Calculated properties

We ran r²SCAN+rVV10 on wurtzite GaN doped with 16.7% Y on the cation sites ((0001) film at +1% biaxial strain, one quasi-random Ga40Y8N48 cell, single domain) (remark: not checked against measurements) and found that its piezoelectric constant e33 is 1.56 C/m², its piezoelectric constant e31 is -0.52 C/m², its piezoelectric constant e15 is -0.29 C/m² and its piezoelectric constant e31,f of a clamped film is -1.16 C/m².

We ran DFT-HSE06 on Sn-doped, O-deficient polar orthorhombic Pca2_1 ZrO₂ with Sn on 6.25% of cation sites and uncompensated vacancies on 3.12% of O sites (stress-free, one quasi-random Zr30Sn2O62 cell, single domain, axis 1 the long one and 3 along the polarization as counted from fluorite) (remark: not checked against measurements) and found that its piezoelectric constant e33 is -1.07 C/m², its piezoelectric constant e31 is -2.03 C/m², its piezoelectric constant e32 is -1.88 C/m², its piezoelectric constant e15 is -0.43 C/m² and its piezoelectric constant e24 is 0.60 C/m².

When o-ZrO₂ (Pca2₁, polar) ((011) film at 0% biaxial strain, single domain, axis 1 the long one and 3 along the polarization as counted from fluorite) is calculated with r²SCAN+rVV10 (remark: not checked against measurements), the piezoelectric constant e33 is -1.66 C/m², the piezoelectric constant e31 is -1.67 C/m², the piezoelectric constant e32 is -1.91 C/m², the piezoelectric constant e15 is -0.26 C/m² and the piezoelectric constant e24 is 0.73 C/m².

We ran DFT (LDA) on wurtzite Al₀.₇₅Sc₀.₂₅N alloyed with Mg and Hf at 2.08% and 2.08% of the cation sites, respectively (stress-free, one quasi-random Al34Sc12HfMgN48 cell, single domain) (remark: not checked against measurements) and found that its piezoelectric constant e33 is 2.52 C/m², its piezoelectric constant e31 is -0.77 C/m², its piezoelectric constant e15 is -0.30 C/m² and its piezoelectric constant e31,f of a clamped film is -2.32 C/m².

We ran r²SCAN+rVV10 on polar orthorhombic (Pca21) HfO₂ with Ni on 3.12% of the cation sites and compensating vacancies on 1.56% of the O sites (stress-free, one quasi-random Hf31NiO63 cell, single domain, axis 1 the long one and 3 along the polarization as counted from fluorite) (remark: not checked against measurements) and found that its piezoelectric constant e33 is -1.27 C/m², its piezoelectric constant e31 is -1.42 C/m², its piezoelectric constant e32 is -1.36 C/m², its piezoelectric constant e15 is -0.23 C/m² and its piezoelectric constant e24 is 0.59 C/m².

We ran r²SCAN+rVV10 on wurtzite AlN alloyed with Ca and Zr at 8.33% and 8.33% of the cation sites, respectively ((0001) film at -2% biaxial strain, one quasi-random Al40Ca4Zr4N48 cell, single domain) (remark: not checked against measurements) and found that its piezoelectric constant e33 is 1.27 C/m², its piezoelectric constant e31 is -0.74 C/m², its piezoelectric constant e15 is -0.53 C/m² and its piezoelectric constant e31,f of a clamped film is -1.20 C/m².

We ran DFT-HSE06 on o-HfO₂:Ce (Pca2₁, 12.5% of cations) with the dopants filling successive neighbouring cation planes stacked along [100] (stress-free, Hf28Ce4O64 cell, single domain, axis 1 the long one and 3 along the polarization as counted from fluorite) (remark: not checked against measurements) and found that its piezoelectric constant e33 is -1.60 C/m², its piezoelectric constant e31 is -1.89 C/m², its piezoelectric constant e32 is -1.62 C/m², its piezoelectric constant e15 is -0.29 C/m² and its piezoelectric constant e24 is 0.54 C/m².

When Pca2_1 Hf₀.₅Zr₀.₅O₂:Mg with 3.12% Mg on the cation sublattice and 1.56% compensating plus 3.12% uncompensated V_O on the O sublattice (stress-free, one quasi-random Zr16Hf15MgO61 cell, single domain, axis 1 the long one and 3 along the polarization as counted from fluorite) is calculated with DFT-r2SCAN (remark: not checked against measurements), the piezoelectric constant e33 is -1.14 C/m², the piezoelectric constant e31 is -1.04 C/m², the piezoelectric constant e32 is -1.19 C/m², the piezoelectric constant e15 is -0.04 C/m² and the piezoelectric constant e24 is 0.90 C/m².

When wurtzite AlN alloyed with Mg and Ti at 4.17% and 4.17% of the cation sites, respectively (stress-free, one quasi-random Al44Mg2Ti2N48 cell, single domain) is calculated with DFT-HSE06 (remark: not checked against measurements), the piezoelectric constant e33 is 1.62 C/m², the piezoelectric constant e31 is -0.59 C/m², the piezoelectric constant e15 is -0.29 C/m² and the piezoelectric constant e31,f of a clamped film is -1.12 C/m².

We ran DFT-r2SCAN on polar orthorhombic (Pca21) HfO₂ with Sc on 12.5% of the cation sites and compensating vacancies on 3.12% of the O sites ((001) film at +2% biaxial strain, one quasi-random Hf28Sc4O62 cell, single domain, axis 1 the long one and 3 along the polarization as counted from fluorite) (remark: not checked against measurements) and found that its piezoelectric constant e33 is -1.53 C/m², its piezoelectric constant e31 is -2.97 C/m², its piezoelectric constant e32 is -1.65 C/m², its piezoelectric constant e15 is -0.35 C/m² and its piezoelectric constant e24 is 0.43 C/m².

We ran DFT (LDA) on o-Hf₀.₅Zr₀.₅O₂ (Pca2₁, polar) ((111) film at 0% biaxial strain, one quasi-random Hf16Zr16O64 cell, single domain, axis 1 the long one and 3 along the polarization as counted from fluorite) (remark: not checked against measurements) and found that its piezoelectric constant e33 is -1.61 C/m², its piezoelectric constant e31 is -1.23 C/m², its piezoelectric constant e32 is -1.52 C/m², its piezoelectric constant e15 is -0.17 C/m² and its piezoelectric constant e24 is 0.74 C/m².

We ran DFT (LDA) on hexagonal wurtzite Ga₀.₇₅Sc₀.₂₅N with compensating cation and N vacancies at sublattice site fractions of 2.08% and 2.08% respectively (stress-free, one quasi-random Ga35Sc12N47 cell, single domain) (remark: not checked against measurements) and found that its piezoelectric constant e33 is 1.45 C/m², its piezoelectric constant e31 is -0.41 C/m², its piezoelectric constant e15 is -0.28 C/m² and its piezoelectric constant e31,f of a clamped film is -1.03 C/m².

When o-HfO₂ (Pca2₁, polar) ((101) film at +1% biaxial strain, single domain, axis 1 the long one and 3 along the polarization as counted from fluorite) is calculated with DFT (LDA) (remark: not checked against measurements), the piezoelectric constant e33 is -1.39 C/m², the piezoelectric constant e31 is -1.42 C/m², the piezoelectric constant e32 is -1.29 C/m², the piezoelectric constant e15 is -0.18 C/m² and the piezoelectric constant e24 is 0.74 C/m².

We ran DFT-r2SCAN on wurtzite AlN with Lu on 16.7% of the cation sites ((0001) film at -1% biaxial strain, one quasi-random Al40Lu8N48 cell, single domain) (remark: not checked against measurements) and found that its piezoelectric constant e33 is 1.55 C/m², its piezoelectric constant e31 is -0.70 C/m², its piezoelectric constant e15 is -0.38 C/m² and its piezoelectric constant e31,f of a clamped film is -1.31 C/m².

When polar orthorhombic ZrO₂ (space group 29) with a cation-site Te fraction of 3.12% (stress-free, one quasi-random Zr31TeO64 cell, single domain, axis 1 the long one and 3 along the polarization as counted from fluorite) is calculated with DFT (LDA) (remark: not checked against measurements), the piezoelectric constant e33 is -1.59 C/m², the piezoelectric constant e31 is -1.24 C/m², the piezoelectric constant e32 is -1.60 C/m², the piezoelectric constant e15 is -0.20 C/m² and the piezoelectric constant e24 is 0.74 C/m².

We ran DFT-r2SCAN on polar orthorhombic (Pca21) ZrO₂ with Al on 6.25% of the cation sites and compensating vacancies on 1.56% of the O sites ((111) film at 0% biaxial strain, one quasi-random Zr30Al2O63 cell, single domain, axis 1 the long one and 3 along the polarization as counted from fluorite) (remark: not checked against measurements; functionals disagree widely) and found that its piezoelectric constant e33 is -1.15 C/m².

When wurtzite Zn0.67Mg0.33O with Sc on 4.17% of the cation sites and compensating vacancies on 2.08% of the cation sites (stress-free, one quasi-random Zn29Mg16Sc2O48 cell, single domain) is calculated with DFT-r2SCAN (remark: not checked against measurements; functionals disagree widely), the piezoelectric constant e33 is 1.93 C/m².

We ran DFT-PBEsol on polar orthorhombic (Pca21) HfO2 with Sn on 6.25% of the cation sites ((111) film at +2% biaxial strain, one quasi-random Hf30Sn2O64 cell, single domain, axis 1 the long one and 3 along the polarization as counted from fluorite) (remark: not checked against measurements) and found that its piezoelectric constant e33 is -1.86 C/m², its piezoelectric constant e31 is -3.29 C/m², its piezoelectric constant e32 is -1.95 C/m², its piezoelectric constant e15 is -0.55 C/m² and its piezoelectric constant e24 is 0.54 C/m².

We ran r²SCAN+rVV10 on wurtzite AlN alloyed with Sr and Sn at 8.33% and 8.33% of the cation sites, respectively (stress-free, one quasi-random Al40Sr4Sn4N48 cell, single domain) (remark: not checked against measurements) and found that its piezoelectric constant e33 is 1.32 C/m², its piezoelectric constant e31 is -0.54 C/m², its piezoelectric constant e15 is -0.41 C/m² and its piezoelectric constant e31,f of a clamped film is -0.99 C/m².

We ran DFT-r2SCAN on polar orthorhombic (Pca21) HfO2 with Y on 12.5% of the cation sites and compensating vacancies on 3.12% of the O sites, with the dopants filling adjacent cation planes in turn, normal to the polar phase's a axis (stress-free, Hf28Y4O62 cell, single domain, axis 1 the long one and 3 along the polarization as counted from fluorite) (remark: not checked against measurements) and found that its piezoelectric constant e33 is -1.01 C/m², its piezoelectric constant e31 is -0.81 C/m², its piezoelectric constant e32 is -1.23 C/m², its piezoelectric constant e15 is -0.07 C/m² and its piezoelectric constant e24 is 0.74 C/m².

When polar orthorhombic (Pca21) Hf0.5Zr0.5O2 with La on 12.5% of the cation sites and compensating vacancies on 3.12% of the O sites ((001) film at 0% biaxial strain, one quasi-random Hf14Zr14La4O62 cell, single domain, axis 1 the long one and 3 along the polarization as counted from fluorite) is calculated with r²SCAN+rVV10 (remark: not checked against measurements), the piezoelectric constant e33 is -0.55 C/m², the piezoelectric constant e31 is -0.76 C/m², the piezoelectric constant e32 is -1.55 C/m², the piezoelectric constant e15 is 0.05 C/m² and the piezoelectric constant e24 is 0.56 C/m².

When wurtzite AlN with B on 16.7% of the cation sites ((0001) film at +3% biaxial strain, one quasi-random Al40B8N48 cell, single domain) is calculated with DFT (LDA) (remark: not checked against measurements), the piezoelectric constant e33 is 2.37 C/m², the piezoelectric constant e31 is -0.33 C/m², the piezoelectric constant e15 is 0.11 C/m² and the piezoelectric constant e31,f of a clamped film is -1.26 C/m².

When wurtzite GaN alloyed with Zn and Ti at 8.33% and 8.33% of the cation sites, respectively ((0001) film at +2% biaxial strain, one quasi-random Ga40Zn4Ti4N48 cell, single domain) is calculated with DFT-r2SCAN (remark: not checked against measurements), the piezoelectric constant e33 is 1.16 C/m², the piezoelectric constant e31 is -0.17 C/m², the piezoelectric constant e15 is -0.12 C/m² and the piezoelectric constant e31,f of a clamped film is -0.52 C/m².

We ran r²SCAN+rVV10 on wurtzite Ga₀.₇₅Sc₀.₂₅N doped with 33.3% Al on the cation sites (stress-free, one quasi-random Ga20Al16Sc12N48 cell, single domain) (remark: not checked against measurements) and found that its piezoelectric constant e33 is 1.83 C/m², its piezoelectric constant e31 is -0.60 C/m², its piezoelectric constant e15 is -0.28 C/m² and its piezoelectric constant e31,f of a clamped film is -1.47 C/m².